Calculated properties

When thermal ALD of MoSi2 on Mo/Si-terminated tetragonal MoSi2(110) from MoCl5, then SiH2I2 (doses: 10 Pa for 2 s then 100 Pa for 10 s, with 5 s purges) is calculated with a mean-field microkinetic model on RPBE//rev-vdW-DF2 (worse than guessing on published processes) (remark: this model missed its lab check; some by-products' volatility is assumed; etching; that may be false, as this functional puts deposition too far uphill; the amount may depend on the film's assumed reach; etching may be this functional's error), the net Mo growth per cycle (400 °C) is -0.28 atoms/nm² and the net Si growth per cycle (400 °C) is -0.55 atoms/nm².